## P on Se's site beside P on Se's site in the same plane in free-standing monolayer 2H-WSe2
r2SCAN+rVV10 results
remark: not checked against measurements
complex binding energy (neutral defects, energy released on pairing): 0.08 eV